Calculated properties

Y-Co-In compound Y₂Co₂In (P4/mbm, No. 127)
functional: HISS
remark: doubtful: it relaxed to a cell whose proportions differ from the given one's by over 8%
DOS near E_F (about ±0.4 eV): 0.405 states/eV per atom
spin polarization near the Fermi level: -11.44 %
maximum atom-resolved spin moment: 1.831 Bohr magnetons

La4PtSeS2 (P2/m), P substituting for S (site 1 of 2), 1 in 8
functional: DFT-r2SCAN
DOS near E_F (about ±0.4 eV): 0.664 states/eV per atom

Pd-Au-Ag compound PdAu₉Ag₂ (P4/mmm, No. 123), neutral Pd antisite on the Ag site, cell size N_atoms = 24
functional: DFT-HSE06
DOS near E_F (about ±0.4 eV): 0.248 states/eV per atom

PtIn2 (Fm-3m), Cd substituting for Pt, 25% Cd
functional: DFT-PBEsol
DOS near E_F (about ±0.4 eV): 0.385 states/eV per atom

B2 VRu, In replacing vanadium, doped with 25% indium
functional: DFT-PBEsol
DOS near E_F (about ±0.4 eV): 1.148 states/eV per atom
spin polarization near the Fermi level: 10.92 %
net spin magnetic moment per cell: 0.508 Bohr magnetons
maximum atom-resolved spin moment: 0.190 Bohr magnetons

Mg-Sn-Bi compound Mg₆Sn₅Bi (C2/m, No. 12), Zn replacing Sn (site 3 of 3), 1 in every 10 substituted
functional: HSE12
DOS near E_F (about ±0.4 eV): 0.318 states/eV per atom

TaMo3 (P4/mmm), neutral Ta-on-Mo antisite (site 2 of 4), 32-atom cell
functional: r²SCAN+SOC
DOS near E_F (about ±0.4 eV): 0.477 states/eV per atom

hafnium iridium arsenide Hf₄IrAs (P4/mcc, No. 124)
functional: DFT-r2SCAN
DOS near E_F (about ±0.4 eV): 0.786 states/eV per atom